ordered Cd0.5Zn0.5Ga2O4 in F-43m, ε = +2.4% along [110], all other strain components zero by PBEsol -> effective mass of electrons 0.20 mₑ
scheelite-type GeO4Th, biaxial ε∥ = -0.75%, (001) plane by r2SCAN -> effective mass of electrons 0.68 mₑ
ordered W0.5Mo0.5S1.75Se0.25 in Pm, biaxial ε∥ = -2.4%, (001) plane by vdW-DF2 (remark: doubtful) -> effective mass of electrons 0.71 mₑ
bismuth vanadium nitride Bi3V3N8 in Pm, ε = +2.4% along [100], all other strain components zero by PBE -> effective mass of electrons 0.77 mₑ
scandium bismuth iron oxide ScBi2FeO6 in R3 by PBEsol+U (remark: not the ground state; doubtful) -> effective mass of electrons 3.33 mₑ
Li2MgO7Sb2 in I4/mmm, P = 3 GPa by PBE -> effective mass of electrons 0.37 mₑ
YGe2SbTe5 in P3m1 by LDA -> effective mass of electrons 0.34 mₑ
Cs2Ca2Cl5Br in Cmmm by PBEsol -> effective mass of electrons 0.37 mₑ
I6K2LiSb in Fm-3m by r2SCAN -> effective mass of electrons 0.36 mₑ
thortveitite-type Mn2O7P2, P = 3 GPa by r2SCAN (remark: doubtful) -> effective mass of electrons 2.35 mₑ
lanthanum lutetium oxide LaLuO3 in Pnma by PBE -> effective mass of electrons 2.23 mₑ
yttrium indium gallium oxide YInGa2O6 in R3 by r2SCAN -> effective mass of electrons 0.29 mₑ
Si2N2O in Cmc21, -3% biaxial strain in the (010) plane by PBE -> effective mass of electrons 0.46 mₑ
ordered In0.25Ga0.75P0.75As0.25 in Cm, -3% (001) biaxial strain, out-of-plane dimension fixed by PBEsol -> effective mass of electrons 0.29 mₑ
ordered W0.75Mo0.25Se1.5Te0.5 in Pmm2, [010]–[001] shear strain: +1.8% by PBE+D3(BJ) -> effective mass of electrons 0.65 mₑ
ordered Al0.75Ga0.25As in P-43m, biaxial ε∥ = +1.5%, (111) plane by PBEsol+D3(BJ) -> effective mass of electrons 0.13 mₑ
PbSSeSn in Pm, -3% (001) biaxial strain, out-of-plane dimension fixed by GLLB-SC -> effective mass of electrons 0.24 mₑ
copper zinc titanium sulfide Cu2ZnTiS4 in I-42m by rev-vdW-DF2 -> effective mass of electrons 1.12 mₑ
zirconium sulfide ZrS2 in P-3m1 by PBEsol -> effective mass of electrons 0.55 mₑ
thortveitite-type Ge2In2O7, under uniaxial strain of -1% in the [010] direction by TPSS -> effective mass of electrons 0.24 mₑ
InO4Sb in P3121 by PBEsol -> effective mass of electrons 0.32 mₑ
yttrium scandium aluminum nitride YSc2AlN4 in I-4m2 by PBE -> effective mass of electrons 0.22 mₑ
cesium tin chloride Cs2SnCl6 in Fm-3m, P = 1 GPa by PBEsol -> effective mass of electrons 0.48 mₑ
AlB2N3 in Fmm2 by optB88-vdW -> effective mass of electrons 0.62 mₑ